First-principles data

AgS2 in Fmmm, sheet, 1 layer
functional: r2SCAN+D3(BJ)
ionisation energy: 5.75 eV

Y2O2BrI in P4mm, sheet, 2 layers
functional: DFT-LDA
ionisation energy: 6.32 eV

Pt₂HfSe₃Te₃ in Cm, No. 8, 2D form, 2-layer stack
functional: optB88-vdW
remark: doubtful
ionisation energy: 4.78 eV

CuBSe₂ in Pna2₁, No. 33, (010) facet, thickness t = 11.0 Å
functional: GGA-PBEsol
ionisation energy: 4.96 eV

In₂BaTe₄ in I422, No. 97, (100) facet, thickness t = 12.7 Å
functional: r2SCAN+D3(BJ)-ATM
ionisation energy: 5.69 eV

LaAuS2 in Pmma, (001) surface, 11.5 Å film
functional: HSE06 hybrid DFT
ionisation energy: 4.92 eV

GeO₂, slab model of the (001) surface, t ≈ 10 Å, outermost O atoms replaced with S
functional: r2SCAN meta-GGA
ionisation energy: 7.45 eV

ZrSrSe₃ in Pnma, No. 62, (010) facet, thickness t = 3.9 Å
functional: r2SCAN+D3(BJ)
ionisation energy: 6.39 eV

HRhS₂ in Pmn2₁, No. 31, 2D form, 3-layer stack
functional: HSE06+D3
remark: doubtful: the k-points may have missed a band edge, or a crossing of bands
ionisation energy: 6.11 eV

La2STe2 in Cmc21, (110) surface, 8.7 Å film
functional: PBEsol+D3(BJ)
ionisation energy: 4.93 eV

CoSrO₆At in P312, No. 149, (11-20) facet, thickness t = 5.2 Å
functional: HISS+SOC
ionisation energy: 7.84 eV

perovskite SrHfS3 in Pnma, (100) surface, 14.1 Å film
functional: HSE06 hybrid DFT
ionisation energy: 6.70 eV

CaSr₄S₅ in I4/mmm, No. 139, (100) facet, thickness t = 8.4 Å
functional: BLYP
ionisation energy: 4.02 eV

As in P-3m1, No. 164, 2D form, 1-layer-thick film
functional: r2SCAN+D3(BJ)
ionisation energy: 5.67 eV

SnZnAsSb in Cc, No. 9, (010) facet, thickness t = 8.6 Å
functional: r2SCAN meta-GGA
ionisation energy: 4.91 eV

AcOCl in P4/nmm, No. 129, (100) facet, thickness t = 8.4 Å
functional: optPBE-vdW
ionisation energy: 5.57 eV

V₂Ga₂O₇ in C2/m, No. 12, (110) facet, thickness t = 9.7 Å
functional: HSE06 hybrid DFT
ionisation energy: 5.27 eV

LiCl in F-43m, No. 216, (110) facet, thickness t = 15.4 Å
functional: DFT-LDA
ionisation energy: 7.71 eV

BiCuBa in P-6m2, No. 187, (11-20) facet, thickness t = 9.3 Å
functional: r2SCAN meta-GGA
ionisation energy: 3.23 eV

Al₂AsBi in I-42d, No. 122, (110) facet, thickness t = 4.3 Å
functional: DFT-LDA
ionisation energy: 5.30 eV

SrNiF4, (010) film, about 7 Å thick (on the ordered crystal's own axes), with H for the outermost F
functional: HSE06 hybrid DFT
ionisation energy: 6.55 eV

LuFrSe₂, slab model of the (11-20) surface, about 8 Å thick, orientation given in the ordered crystal's axes, with rubidium in place of the outermost francium
functional: GGA-PBEsol
ionisation energy: 4.37 eV

Ti₂NiO₅ in Cmcm, No. 63, (001) facet, thickness t = 14.8 Å
functional: HISS
ionisation energy: 6.98 eV

Mo₂SSe₃ in Pmc2₁, No. 26, 2D form, 1-layer-thick film
functional: r2SCAN meta-GGA
remark: doubtful
ionisation energy: 5.82 eV